{"formula": "FeHfTaO6", "sg": "P42nm", "xc": "r2SCAN+U", "separation of the two highest valence bands in the VBM spin channel [eV]": 0.17}
{"formula": "tetragonal Ag3 Au12 Sb1", "sg": "P4/mmm", "xc": "r²SCAN", "average net Bader charge per Ag atom [e]": 0.30, "average net Bader charge per Au atom [e]": -0.12, "average net Bader charge per Sb atom [e]": 0.58}
{"formula": "hexagonal Mn1 Nb1 Si1", "sg": "P6̄2m", "xc": "r²SCAN", "average volume of niobium atoms by Bader partitioning [Å3]": 14.5, "average volume of manganese atoms by Bader partitioning [Å3]": 12.1, "average volume of silicon atoms by Bader partitioning [Å3]": 16.5}
{"formula": "monoclinic Co1 In1 Y4", "sg": "C2/c", "xc": "r²SCAN", "average net Bader charge per Y atom [e]": 1.17, "average net Bader charge per Co atom [e]": -2.38, "average net Bader charge per In atom [e]": -2.30}
{"formula": "orthorhombic Ir5 La2 Ni5", "sg": "Pmmm", "xc": "r²SCAN", "average net Bader charge per La atom [e]": 1.63, "average net Bader charge per Ni atom [e]": -0.01, "average net Bader charge per Ir atom [e]": -0.64}
{"formula": "rhombohedral Ag1 Ba1 Sb1", "sg": "R3m", "xc": "r2SCAN+rVV10", "number of 5p electrons per antimony atom in filled states": 4.6, "barycentre of the filled part of the Sb 5p band referenced to the valence band edge Ev [eV]": -2.20}
{"formula": "Li2CuPa2S6", "sg": "C2/m", "xc": "r²SCAN", "distance to the convex hull [meV atom⁻¹]": 82, "cohesion energy [eV per atom]": 4.92, "crystal density [g/cm^3]": 4.98, "formation enthalpy with spin-orbit coupling [eV per atom]": -1.514}
{"formula": "triclinic C₁₇H₁₀ClF₄N₃", "sg": "P1̄", "xc": "r2SCAN+rVV10", "enthalpy of formation [eV per atom]": -0.2}